SiOₓ glass (x = 1.75, simulated as Si40O70), reaction Si-O + HCl → Si-Cl + H-O of one molecule with one Si-O bond, one Si–O–Si linkage of 135° picked for low TS energy, reacting bond 1.65 Å, with 3 O and 1 Si on the attacked Si and 2 Si on the leaving O by r2SCAN+rVV10 (remark: the glass is a bond-switching model; rough, as the saddle's unstable mode wasn't resolved) -> zero-point correction to E_TS, with the free gas and the empty glass as reference 0.12 eV
Ta3N5 (amorphous), reaction Ta-N + NH3 → Ta-NH2 + H-N of one molecule with one Ta-N bond, for one 2.06 Å bond chosen as representative, with 5 N around the Ta under attack and 4 Ta around the leaving N, at 100°, 112° and 134° to the bond by r2SCAN+rVV10 (remark: a learned potential made the glass; other bonds change too; the attacked bond doesn't fully break) -> zero-point correction to E_TS, with the free gas and the empty glass as reference -0.01 eV, zero-point contribution to the energy of reaction (referenced to the isolated molecule and pristine glass) 0.11 eV
La2Si2O7 (amorphous), reaction Si-O + H2 → Si-H + H-O of one molecule with one Si-O bond, one scissile bond of 1.64 Å chosen for a low-energy product, 4 O around the attacked Si, 1 Si and 2 La around the leaving O at 96° and 108° to the scissile bond by r2SCAN+rVV10 (remark: a learned potential made the glass; other bonds change too; the highest of 3 saddles; a higher saddle may lie on the way) -> zero-point correction to E_TS, with the free gas and the empty glass as reference 0.11 eV
amorphous SiO2 with one OH group to six Si (modelled as Si36O75H6), reaction Si-OH + CH3OH → Si-OCH3 + H2O of one molecule with one Si-OH bond, at one 1.61 Å bond picked as typical, with the attacked Si bonded to 4 O, and the leaving O to 1 H and 1 Si at an angle of 122° to the bond by r2SCAN+rVV10 (remark: the glass is a bond-switching model; the highest of 2 saddles) -> zero-point correction to E_TS, with the free gas and the empty glass as reference 0.11 eV
Hf2Si2O5N2 (amorphous), reaction Hf-O + H2 → Hf-H + H-O of one molecule with one Hf-O bond, local geometry of one bond selected for a low transition state: length 2.21 Å, Hf–O–Hf angles involving it 99° and 137°, 6 O nearest neighbours at the attacked Hf, 3 Hf at the leaving O by r2SCAN+rVV10 (remark: a learned potential made the glass; other bonds change too; the attacked bond doesn't fully break; a higher saddle may lie on the way) -> zero-point correction to E_TS, with the free gas and the empty glass as reference 0.12 eV